First-principles data

amorphous mixed oxide of indium, gallium and zinc in the atomic proportions 2:3:1, O atom (bonded to 1 In, 1 Ga and 1 Zn; 3.05 Å from the defect) at an O vacancy holding one H (charge -1; as H on metal; the missing O was bonded to 1 In, 2 Ga and 1 Zn; nearest metals Ga at 1.6 Å, Ga at 1.8 Å, Zn at 2.5 Å, In at 2.8 Å and Ga at 3.3 Å)
functional: r2SCAN meta-GGA
remark: such values missed their lab check; a learned potential made the glass; metals trap two of the electrons, and in HSE06 such forms are almost never as stable as charge +1
quadrupole coupling C_Q of ¹⁷O: 4.61 MHz
field-gradient asymmetry η: 0.51

a-InZnO (In:Zn = 5:1), O atom (bonded to 3 In; 3.21 Å from the defect) at an O vacancy with one H 4.1 Å away (charge +1; as H on metal; the missing O was bonded to 4 In; the metals nearest to the vacant site are In at 2.2 Å, In at 2.3 Å, In at 2.5 Å, In at 2.7 Å and Zn at 2.9 Å)
functional: HSE06 on r2SCAN geometries
remark: such values missed their lab check; a learned potential made the glass
quadrupole coupling C_Q of ¹⁷O: 5.08 MHz

a-InGaO (In:Ga = 3:1), O atom (bonded to 2 In and 1 Ga; 2.59 Å from the defect) at interstitial H (charge -1; as a hydroxyl; nearest metals In at 2.5 Å, Ga at 2.7 Å, In at 2.8 Å, In at 2.8 Å and In at 3.1 Å)
functional: HSE06 on r2SCAN geometries
remark: such values missed their lab check; a learned potential made the glass; metals trap two of the electrons, and in HSE06 such forms are almost never as stable as charge +1
quadrupole coupling C_Q of ¹⁷O: 5.22 MHz

a-GaZnO (Ga:Zn = 1:5), O atom (bonded to 1 Ga and 3 Zn; 3.56 Å from the defect) at an O vacancy holding one H (charge -1; as H on metal; the missing O was bonded to 2 Ga and 1 Zn; nearest metals Ga at 1.4 Å, Ga at 1.6 Å, Zn at 1.7 Å, Zn at 3.2 Å and Zn at 3.3 Å)
functional: LAK on r2SCAN geometries
remark: such values missed their lab check; a learned potential made the glass; it may ionize in a larger cell; metals trap two of the electrons, and in HSE06 such forms are almost never as stable as charge +1
quadrupole coupling C_Q of ¹⁷O: 3.77 MHz

amorphous In-Zn oxide (In:Zn = 1:2), O atom (bonded to 1 In and 3 Zn; 3.15 Å from the defect) at an O vacancy holding two H (charge +2; as one H on metal and a hydroxyl; the missing O was bonded to 2 In and 1 Zn; nearest metals Zn at 1.9 Å, In at 2.0 Å, In at 2.0 Å, In at 3.2 Å and Zn at 3.9 Å)
functional: LAK on r2SCAN geometries
remark: such values missed their lab check; a learned potential made the glass
quadrupole coupling C_Q of ¹⁷O: 3.10 MHz

amorphous In-Ga oxide (In:Ga = 2:1), O atom (bonded to 3 In; to 3 In and 1 Ga without the defect; 1.57 Å from the defect) at interstitial H (charge +1; as a hydroxyl; nearest metals In at 2.3 Å, In at 2.5 Å, In at 2.8 Å, In at 2.8 Å and In at 2.8 Å)
functional: r2SCAN meta-GGA
remark: such values missed their lab check; a learned potential made the glass
quadrupole coupling C_Q of ¹⁷O: 3.61 MHz
field-gradient asymmetry η: 0.82

a-GaZnO (Ga:Zn = 1:1), O atom (bonded to 2 Ga and 2 Zn; to 2 Ga and 1 Zn without the defect; 2.81 Å from the defect) at an O vacancy (charge +2; the missing O was bonded to 4 Zn; nearest metals Zn at 1.8 Å, Zn at 2.1 Å, Zn at 2.4 Å, Zn at 2.5 Å and Ga at 3.0 Å)
functional: HSE06 on r2SCAN geometries
remark: such values missed their lab check; a learned potential made the glass
quadrupole coupling C_Q of ¹⁷O: 4.33 MHz

a-InGaO (In:Ga = 1:5), O atom (bonded to 1 In and 2 Ga at 1.79 to 2.34 Å), melt-quench model no. 8, without defects
functional: r2SCAN meta-GGA
remark: such values missed their lab check; a learned potential made the glass
quadrupole coupling C_Q of ¹⁷O: 5.32 MHz
field-gradient asymmetry η: 0.60

amorphous mixed oxide of indium, gallium and zinc in the atomic proportions 1:2:1, O atom (of a hydroxyl; neighbours Ga at 1.93 Å (which has 5 O), Ga at 1.93 Å (4 O); H at 0.970 Å; 0.97 Å from the defect) at interstitial H (charge +1; as a hydroxyl; nearest metals Ga at 2.5 Å, Ga at 2.5 Å, Zn at 2.9 Å, In at 3.0 Å and In at 4.0 Å)
functional: r2SCAN meta-GGA
remark: such values missed their lab check; a learned potential made the glass; includes a lasting rearrangement of the glass
quadrupole coupling C_Q of ¹⁷O: 7.55 MHz
field-gradient asymmetry η: 0.79

a-GaZnO (Ga:Zn = 5:1), O atom (bonded to 3 Ga; 2.67 Å from the defect) (the higher in coupling of 2 such) at an O vacancy holding two H (charge +2; as one H on metal and a hydroxyl; the missing O was bonded to 3 Ga; nearest metals Ga at 1.8 Å, Ga at 1.8 Å, Ga at 2.5 Å, Ga at 3.3 Å and Ga at 3.4 Å)
functional: HSE06 on r2SCAN geometries
remark: such values missed their lab check; a learned potential made the glass
quadrupole coupling C_Q of ¹⁷O: 5.86 MHz

amorphous mixed oxide of indium, gallium and zinc in the atomic proportions 2:1:3, O atom (bonded to 4 Zn; 3.69 Å from the defect) at interstitial H (charge -1; as a hydroxyl; nearest metals Zn at 2.5 Å, Zn at 2.6 Å, Zn at 2.6 Å, Ga at 2.7 Å and In at 2.7 Å)
functional: LAK on r2SCAN geometries
remark: such values missed their lab check; a learned potential made the glass; it may ionize in a larger cell; metals trap two of the electrons, and in HSE06 such forms are almost never as stable as charge +1
quadrupole coupling C_Q of ¹⁷O: -2.07 MHz

a-InZnO (In:Zn = 2:1), O atom (of a hydroxyl; neighbours In at 2.19 Å (which has 5 O), In at 2.28 Å (6 O), In at 2.32 Å (5 O); H at 0.978 Å; 0.98 Å from the defect) at interstitial H (charge -1; as a hydroxyl; nearest metals In at 2.4 Å, In at 2.7 Å, In at 2.7 Å, In at 3.3 Å and In at 3.4 Å)
functional: r2SCAN meta-GGA
remark: such values missed their lab check; a learned potential made the glass; it may ionize in a larger cell; metals trap two of the electrons, and in HSE06 such forms are almost never as stable as charge +1
quadrupole coupling C_Q of ¹⁷O: -5.57 MHz
field-gradient asymmetry η: 0.55

amorphous mixed oxide of indium, gallium and zinc in the atomic proportions 3:1:1, O atom (bonded to 3 In; 3.29 Å from the defect) at an O vacancy (charge 0; the missing O was bonded to 4 In; nearest metals In at 1.8 Å, In at 1.9 Å, In at 2.3 Å, In at 2.8 Å and Zn at 3.8 Å)
functional: r2SCAN meta-GGA
remark: such values missed their lab check; a learned potential made the glass; the structure isn't a minimum in HSE06; includes a lasting rearrangement of the glass
quadrupole coupling C_Q of ¹⁷O: 3.73 MHz
field-gradient asymmetry η: 0.60

amorphous mixed oxide of indium, gallium and zinc in the atomic proportions 3:1:2, O atom (bonded to 3 In and 1 Zn; 3.99 Å from the defect) at interstitial H (charge -1; as H on metal; nearest metals In at 1.8 Å, Zn at 2.0 Å, Ga at 2.7 Å, In at 2.8 Å and Zn at 2.9 Å)
functional: LAK on r2SCAN geometries
remark: such values missed their lab check; a learned potential made the glass; usually not the lowest form at this charge; includes a lasting rearrangement of the glass
quadrupole coupling C_Q of ¹⁷O: -1.48 MHz

amorphous mixed oxide of indium, gallium and zinc in the atomic proportions 10:1:1, O atom (bonded to 3 In; 3.95 Å from the defect) at interstitial H (charge -1; as H on metal; nearest metals In at 1.9 Å, In at 2.0 Å, Zn at 2.5 Å, In at 3.0 Å and In at 3.6 Å)
functional: LAK on r2SCAN geometries
remark: such values missed their lab check; a learned potential made the glass; usually not the lowest form at this charge
quadrupole coupling C_Q of ¹⁷O: 4.53 MHz

amorphous In-Ga-Zn oxide (In:Ga:Zn = 1:4:1), O atom (bonded to 1 In and 2 Ga; 3.15 Å from the defect) at an O vacancy holding two H (charge +2; as one H on metal and a hydroxyl; the missing O was bonded to 2 Ga and 1 Zn; nearest metals Ga at 1.8 Å, Ga at 1.9 Å, Zn at 2.6 Å, Ga at 2.9 Å and Ga at 3.7 Å)
functional: HSE06 on r2SCAN geometries
remark: such values missed their lab check; a learned potential made the glass
quadrupole coupling C_Q of ¹⁷O: 4.26 MHz